First-principles data

With PET-OMat-S (machine-learned potential), we obtain for PdNiCo4Fe6 (C2/m, no. 12) a bulk modulus of 169 GPa. Calculations on Y4AlGaN6 (C2/m) with PBEsol yield a bulk modulus of 176 GPa. With PET-OMat-S (machine-learned potential), we obtain for ZnMgSiS4 (Imma, no. 74) a bulk modulus of 79 GPa. With PBEsol, we obtain for Ga3IrFeTi3 (P-6, no. 174) a bulk modulus of 158 GPa. Calculations on TiZr3O (Pm-3m, no. 221) with SevenNet-l3i5 (machine-learned potential) yield a bulk modulus of 138 GPa. With PET-OMat-S (machine-learned potential), we obtain for AlMoO4 (Cmmm, no. 65) (remark: doubtful: it relaxed to a cell whose proportions differ from the given one's by over 8%) a bulk modulus of 212 GPa. Calculations on YCdRbCl6 (P312, no. 149) with PBEsol yield a bulk modulus of 15 GPa. Calculations on Cu2CdSrAs2 (P-3m1, no. 164) with PBEsol yield a bulk modulus of 74 GPa. Calculations on ordered In0.8Ga0.2As (Imm2, no. 44) with PBEsol yield a bulk modulus of 58 GPa. Calculations on MoTa5Si2 (P-4m2, no. 115) with PBEsol yield a bulk modulus of 221 GPa. Calculations on CaMgGe (F-43m) with PBEsol+D3 yield a bulk modulus of 46 GPa. Calculations on KGaSiSeS3 (P1) with HSEsol yield a bulk modulus of 27 GPa. Calculations on InLu2YMg2 (P3m1, no. 156) with MACE-MPA-0 (machine-learned potential) yield a bulk modulus of 51 GPa. Calculations on SrCaCl4 (P4/nmm) (2 + 2 superlattice) with PBEsol yield a bulk modulus of 41 GPa. With PBEsol, we obtain for LiReO4 (I-4) a bulk modulus of 14 GPa. Calculations on AlPt2TiSr (I-4m2, no. 119) with PBEsol yield a bulk modulus of 109 GPa. Calculations on ScYGe2 (Amm2, no. 38) with MACE-MPA-0 (machine-learned potential) yield a bulk modulus of 81 GPa. With PBEsol, we obtain for Ba2C3 (Pnnm) a bulk modulus of 52 GPa. Calculations on SnSr2 (Fm-3m, no. 225) with PET-OMat-S (machine-learned potential) yield a bulk modulus of 24 GPa. With PBEsol, we obtain for BiCu3S4 (P-43m, no. 215) a bulk modulus of 79 GPa. With MACE-MPA-0 (machine-learned potential), we obtain for AuSr2P (R-3m, no. 166) a bulk modulus of 36 GPa. Calculations on Cd2Hg2ZnS5 (R3m) with Stillinger-Weber (force field) yield a bulk modulus of 72 GPa. Calculations on Ru3Zn (P4/mmm) with MACE-MPA-0 (machine-learned potential) yield a bulk modulus of 233 GPa. Calculations on Al2InCo3 (P4/mmm, no. 123) with HSEsol yield a bulk modulus of 195 GPa. With HSE06, we obtain for LaBr2I (Cmcm, no. 63) (remark: doubtful: it relaxed to a cell whose proportions differ from the given one's by over 8%) a bulk modulus of 9 GPa. With HSE06, we obtain for PdPtCo2 (P4/mmm, no. 123) (remark: doubtful: the cell isn't fully relaxed) a bulk modulus of 139 GPa. With PET-OMat-S (machine-learned potential), we obtain for Ca2AuIn3 (Cm) a bulk modulus of 46 GPa. Calculations on RbCsSe (P42/mmc, no. 131) with r2SCAN yield a bulk modulus of 14 GPa. Calculations on Cd2HgS2Se (I-4m2, no. 119) with PBEsol yield a bulk modulus of 58 GPa. Calculations on In5GaAs3Bi3 (P3m1, no. 156) with PBEsol yield a bulk modulus of 44 GPa. With PBEsol, we obtain for ZnTiMg (P4/nmm, no. 129) a bulk modulus of 70 GPa. Calculations on SnCSi6 (Pmm2) with HSE06 yield a bulk modulus of 97 GPa.